Calculated properties

r2SCAN gives the (130) surface of Zr4NiN2 [Cmcm] (ending in Ni over Zr) a direction-averaged surface stress (tensile positive) of 2.9 N/m.
r2SCAN predicts that a neutral N vacancy (V_N) in Cr3Nb3N [Fd-3m, cubic] (N-rich) has a formation enthalpy of 3.74 eV.
DD-RSH-CAM gives Li on Cd's site in Cd2Sn2SbP3 [C2] a (0/−1) defect level above the top of the valence band of 0.03 eV and a (0/−1) defect level below the bottom of the conduction band of 0.76 eV.
r2SCAN gives AuCa2N(001) [Cmcm, orthorhombic] (AuCa2N-terminated, with AuCa2N beneath) a vacuum work function of 3.11 eV.
r2SCAN with HSE06 band edges gives a Li atom occupying a Ca lattice site (Li_Ca) in Sr6CaHfB6O18 [R-3, rhombohedral] (in the growth that favours it most) (remark: further charges may be stable) a ΔE_f(q = +2) with the Fermi energy at the VBM of 1.94 eV, a ΔE_f(q = +1) with the Fermi energy at the VBM of 1.69 eV, a ΔE_f(q = 0) with the Fermi energy at the VBM of 2.64 eV and a ΔE_f(q = -1) with the Fermi energy at the VBM of 3.46 eV.
r2SCAN with HSE06 band edges predicts that a N atom occupying a Se lattice site (N_Se) in CdCuAgSiSe4 [I-4, tetragonal] (in the growth that favours it most) (remark: further charges may be stable) has a formation energy (E_F = E_g/2) of 2.98 eV.
HSE06 gives VHfF6(100) [Fm-3m, cubic] (terminated by a half-occupied layer of F, with HfVF4, 2 F and HfVF4 beneath, from the bulk band edges) an electron affinity of 2.01 eV.
HSE06 gives H in an interstitial position (H_i) in antiperovskite BiCa3N [Pm-3m, cubic] a (+1/0) defect level above the top of the valence band of 1.05 eV and a (+1/0) defect level below the bottom of the conduction band of 0.00 eV.
r2SCAN+rVV10 gives C8H18Cu3N12O6S2(1-10) [P-1, triclinic] (terminated by H (out of HN), with a half-occupied layer of H, N (out of HN) and H beneath) a Δz of surface H (positive away from the slab center) of -0.07 Å.
DD-RSH-CAM predicts that a Se vacancy (V_Se) in ordered CdTe0.75Se0.25 [R3m, rhombohedral] (remark: further charges may be stable) has a (+2/0) defect level above the top of the valence band of 1.03 eV and a (+2/0) defect level below the bottom of the conduction band of 0.54 eV.
r2SCAN+rVV10 with HSE06 band edges predicts that a Sb-on-Al antisite (Sb_Al) in ordered Ga0.875Al0.125Sb [F-43m, cubic] (remark: further charges may be stable) has an emission FWHM at 300 K for electron capture in charge state +2 of 0.17 eV.
r2SCAN+rVV10 with HSE06 band edges predicts that Al on Ge's site in cristobalite-like GeSe2 [I-42d] (remark: further charges may be stable) has a (0/−1) defect level above the top of the valence band of 0.38 eV and a (0/−1) defect level below the bottom of the conduction band of 2.00 eV.